Computed values

At the vdW-DF2 level, Rb₃Nb₂AsSe₁₁ (#9) shows a formation energy per atom of -0.78 eV/atom.
According to optB86b-vdW, CsOH (#36) has a formation energy per atom of -1.41 eV/atom. As measured, CsOH (II) has a formation enthalpy of -407 kJ/mol, or -1.41 eV/atom.
At the r²SCANh level, otavite (CdCO3) (R-3c) shows a formation energy per atom of -1.52 eV/atom. When CdCO3 (R-3c) is measured, the formation enthalpy is -747 kJ/mol (G0_1, 298 K).
According to r²SCAN, Ba₂InSbSe₅ (#36) has a formation energy per atom of -1.40 eV/atom.